monoclinic ordered Si0.5Ge0.375Sn0.125 (Pm)
functional: AM05
theoretical highest occupied to lowest unoccupied eigenvalue gap: 0.000 eV

zinc-blende InAs, Si-for-As substitution, substituted fraction x = 1/16
functional: PBE+D3(BJ)
theoretical highest occupied to lowest unoccupied eigenvalue gap: 0.000 eV

hexagonal ordered W0.5Mo0.5S2 (P-6m2), As-for-S substitution (next to 3 W), 25% As doping, -3% biaxial strain in the (0001) plane
functional: PBE+D3(BJ)
theoretical highest occupied to lowest unoccupied eigenvalue gap: 0.000 eV

triclinic GeCSi10 (P1), P-for-Si substitution (site 7 of 10), substituted fraction x = 1/30
functional: GFN1-xTB (tight binding)
theoretical highest occupied to lowest unoccupied eigenvalue gap: 0.000 eV

orthorhombic Sn2CSi5 (Cmm2)
functional: vdW-DF-cx
theoretical highest occupied to lowest unoccupied eigenvalue gap: 0.000 eV

GeSi3 (Pmm2), In substituting for Si (site 2 of 3), under +1% of biaxial strain in the (100) plane ({110} on the underlying cubic axes), 1 in 24
functional: DFT-LDA
theoretical highest occupied to lowest unoccupied eigenvalue gap: 0.000 eV

SnGe3SeTe3 (P1), under -1% of biaxial strain in the (001) plane (on the ordered crystal's own axes)
functional: DFT (PBE)
theoretical highest occupied to lowest unoccupied eigenvalue gap: 0.138 eV

PbSb2O3S3 (Cm), neutral Sb vacancy, 27-atom cell
functional: HSE06@PBE
theoretical highest occupied to lowest unoccupied eigenvalue gap: 1.107 eV
total spin moment ms of the cell: 1 μ_B
max. atomic spin moment ms: 0.240 μ_B

monoclinic ordered Si0.5Ge0.5 (Cm), neutral missing Ge atom (site 3 of 3), 32 atoms per supercell
functional: DFT (PBEsol)
theoretical highest occupied to lowest unoccupied eigenvalue gap: 0.000 eV

In5AlN6 (P3m1), As substituting for N (site 4 of 6), 1 in 24
functional: PW91
theoretical highest occupied to lowest unoccupied eigenvalue gap: 0.000 eV

Ge3SSeTe, In-for-Ge substitution (next to 3 Se) in a sheet, substituted fraction x = 1/12
functional: DFT-LDA
theoretical highest occupied to lowest unoccupied eigenvalue gap: 0.000 eV

orthorhombic ordered Ge0.5Si0.5O2 (Cmmm), neutral F interstitial, 24 atoms per supercell
functional: PBE0
theoretical highest occupied to lowest unoccupied eigenvalue gap: 4.377 eV
total spin moment ms of the cell: 1 μ_B
max. atomic spin moment ms: 0.624 μ_B

trigonal Sn5SiGe6 (P31m)
functional: revTPSS
theoretical highest occupied to lowest unoccupied eigenvalue gap: 0.103 eV

trigonal Hg2Zn2S3Se (P3m1), Cl-for-S substitution (next to 1 Hg and 3 Zn), substituted fraction x = 1/12
functional: DFT (PBEsol)
theoretical highest occupied to lowest unoccupied eigenvalue gap: 0.000 eV

monoclinic PtPdTe4 (P2_1/c), neutral missing Te atom (next to 2 Pd, 1 Pt and 1 Te), 24 atoms per supercell
functional: DFT (r2SCAN)
theoretical highest occupied to lowest unoccupied eigenvalue gap: 0.000 eV

tetragonal Pb2ZrTiO6 (P4mm), In-for-Pb substitution, substituted fraction x = 1/6
functional: DFT (PBEsol)
theoretical highest occupied to lowest unoccupied eigenvalue gap: 0.311 eV